Computed values

LDA gives the (010) facet of N3Ti2Zr in No. 71 (4.4 Å thin film) (remark: doubtful: it includes the strain energy of another functional's geometry) a surface energy σ of 1.81 J m-2.
PBE gives AgAl6Co3Ru2 in No. 164 a formation energy from the elements of -0.49 eV per atom.
r2SCAN gives a (010) film of ordered Zr0.5Ti0.5Si (~14 Å thick, indexed on the ordered crystal's axes, outermost Zr replaced by Ta) a density of states N(E) averaged over approximately EF ± 0.2 eV of 0.517 states/eV per atom.
PBE0@PBE gives the (100) facet of ordered Hf0.5Zr0.5O2 in No. 59 (7.1 Å thin film) an electron affinity of 1.24 eV.
PBEsol gives a neutral Mg vacancy in β-MgCl2 in P-3m1 (under +1% of biaxial strain in the (0001) plane, 27-atom cell, Mg-rich) (remark: doubtful: it includes the strain energy of another functional's geometry) an energy of formation of 7.72 eV.
rVV10 predicts that r-BN in No. 160 has a me* of 0.52 m_e.
PBEsol predicts that the (010) facet of Si4TaTi in No. 38 (3.5 Å thin film) has a work function φ of 4.72 eV.
r2SCAN predicts that ordered Mg1.5Zn0.5In in No. 38 has a volume per atom of 21.7 A^3/atom.
PBE gives the (11-20) facet of NaSScTe in No. 160 (6.0 Å thin film) an ionization potential (IP) of 4.65 eV.
PBEsol gives CNbTa in No. 156 a lowest zone-centre optic mode frequency (negative when imaginary) of 149.9 cm⁻¹.
PBE+D3(BJ) gives MoSSe3W in No. 8 a calculated E_gap of 0.76 eV.
LDA predicts that a sheet of ordered GaSe0.5S0.5 in No. 160 (1-layer) has a cleaving energy of 0.16 J m-2.
r2SCAN+D3(BJ) gives a sheet of GaAlO3 in R3m (1 layer) (remark: doubtful: it includes the strain energy of another functional's geometry) a formation energy from the elements of -2.51 eV per atom.
PBE+D3(BJ) predicts that Bi substituting for Se (next to 3 Mo) in TaMoSe4 in P-6m2 (1 in 16) has a cell parameter a of 3.363 Å, a c-axis length of 12.68 Å, an avg. dopant–NN distance (3 neighbors) of 2.869 Å and a per-atom volume change ΔV/V0 of 0.936 %.
r2SCAN gives Al6As2P3Sb in No. 6 a formation energy from the elements of -0.59 eV per atom.
HSE06@PBE predicts that the (100) facet of theta-Al2O3 (17.4 Å thin film) has a calculated smallest direct gap of 6.267 eV. Experimentally, bulk Al2O3 (corundum, R-3c) has a band gap of 9.1 eV (300 K, normal-incidence specular reflectance).